Computed values

1. trigonal TiPtSSe3 in P3m1, trigonal: PBE+D3(BJ) D_calc 7.035 g/cm³, average nearest-neighbor distance ⟨d_NN⟩ 2.494 angstrom, lattice parameter along the a axis 3.604 angstrom, lattice parameter c 10.74 angstrom, average Ti-site bond length (6 nearest neighbors) 2.520 angstrom
2. tetragonal Ge2ZrTiO6 in I4mm, tetragonal: r²SCAN cell volume per atom 13.4 Å3/atom
3. trigonal ordered Si0.5Ge0.5 in P-3m1, trigonal, uniaxial strain ε = -4.5% along [0001]: PET-OMat-S (machine-learned potential) lowest zone-centre optic mode frequency (negative when imaginary) 61.93 cm⁻¹
4. rhombohedral ReAg2Cl6 in R-3, rhombohedral: HSE06@PBE (remark: not the ground state) net spin moment 0.33 μB/atom
5. L10 AuAg: PBE lowest zone-centre optic mode frequency (negative when imaginary) 89.64 cm⁻¹
6. trigonal ordered Ga0.75Al0.25As in P3m1, trigonal, +3.6% [0001] uniaxial strain, lateral dimensions fixed: GFN1-xTB (tight binding) lowest zone-centre optic mode frequency (negative when imaginary) 41.39 cm⁻¹
7. high quartz (silicon dioxide), (10-10) plane strained biaxially by +1.5%, remaining dimensions unchanged: PBEsol E_strain 5.806 meV atom⁻¹, mean in-plane stress σ_∥ (positive = tensile) 4.505 GPa
8. lonsdaleite (carbon) in P63/mmc, hexagonal: PBE modulus of rigidity (Hill average) 523.7 GPa, modulus of elasticity (Hill average) 1121 GPa, elastic modulus C11 1184 GPa, elastic modulus C12 96.97 GPa, elastic modulus C13 14.71 GPa; vs experiment: C (diamond, Fd-3m): shear modulus = 535.7 GPa (298 K, isotropic average), Young's modulus = 1000 GPa (298 K)